crystal & case & theory & remark & E_ads = E(surface + reactant) − E(surface) − E(reactant) [eV] & reaction energy ΔEr (product relative to isolated reactants) [eV] \\
\hline
Si(110), with one H on each top Si atom & etch step (*Si)(*SiH)SiCl2 + Cl2(g) → (*SiH)SiCl3 + *SiCl (Cl2 breaking the Si-Si back bond; once the site has reacted with 1 HCl), 1.25 nm² cell & RPBE//r2SCAN+rVV10 & not checked against measurements & 0.14 & -3.74 \\